r²SCAN gives the (101) surface of BaLaCuS3 (space group Pnma) (ending in Cu over S and S) a surface energy γ of 0.57 J/m^2.

r²SCAN predicts that W2Ga5 (110) (space group No. 127) (top layer WGa2, then 2 Ga) has a surface energy γ of 1.50 J/m^2.

r²SCAN gives γ-MnS (10-10) (top layer MnS, then MnS) a surface energy γ of 0.59 J/m^2.

r2SCAN+U predicts that SrV3O7 (100) (space group No. 62) (top layer Sr, then 2 O, O and 2 V) has a surface energy γ of 0.73 J/m^2.